Formula & Case & Method & Remark & Result \\
\hline
one chlorine atom introduced into the amorphous TaC structure & in one cell, at the most stable site, with nearby atoms Ta 2.57, Ta 2.62, Ta 2.73, C 2.79, Ta 2.81, C 2.85, C 2.89, C 2.94, Ta 3.15 Å away, without zero-point energy & RPBE on rescaled r2SCAN geometries & not checked against measurements; the glass itself settled at a site, which makes this unsure; a cell of the glass isn't fully settled; a most stable site has a host atom moved to another place, and a lower one may have been missed; a learned potential made the glass & lowest site solution energy per atom referenced to gaseous Cl$_2$ -0.92 eV \\
one carbon atom introduced into the amorphous Ru$_{37}$Ta$_{37}$N$_{26}$ structure & ensemble average over cells, no zero-point contribution & PBEsol on rescaled r2SCAN geometries & not checked against measurements; a cell of the glass isn't fully settled; a learned potential made the glass & solution energy at the most stable site per atom, relative to diamond -0.45 eV \\
one argon atom introduced into the amorphous W$_2$N structure & in one cell, at the most stable site, with nearby atoms N 2.49, W 2.51, N 2.59, N 2.75, N 2.85, N 2.87, W 2.94, W 3.10, W 3.12, W 3.14 Å away, without zero-point energy & r2SCAN & not checked against measurements; a cell of the glass isn't fully settled; a most stable site has a host atom moved to another place, and a lower one may have been missed; a learned potential made the glass & E$_{sol}$ at the most favorable site per atom, from gaseous Ar 3.94 eV \\
one oxygen atom introduced into the amorphous TaB$_2$ structure & in one cell, at the most stable site, with nearby atoms B 1.49, Ta 2.07, Ta 2.14, Ta 2.17 Å away, without zero-point energy & r2SCAN & not checked against measurements; a most stable site has a host atom moved to another place, and a lower one may have been missed; a learned potential made the glass & dissolution energy per atom from gaseous triplet O$_2$ at the most stable site -2.18 eV \\
one chlorine atom introduced into the amorphous W$_2$C structure & single cell, lowest-energy site, W neighbors at 2.36, 2.37, 2.45 and 2.50 Å, no ZPE & r2SCAN & not checked against measurements; a most stable site has a host atom moved to another place, and a lower one may have been missed; a learned potential made the glass & lowest site solution energy per atom referenced to gaseous Cl$_2$ 1.68 eV \\
one oxygen atom introduced into the amorphous TiSi structure & single cell, lowest-energy site, Ti neighbors at 1.99, 2.01, 2.01 and 2.03 Å, no ZPE & RPBE on rescaled r2SCAN geometries & not checked against measurements; a site's energy may be too low, if the glass itself settled; a most stable site has a host atom moved to another place, and a lower one may have been missed; a learned potential made the glass & dissolution energy per atom from gaseous triplet O$_2$ at the most stable site -3.43 eV \\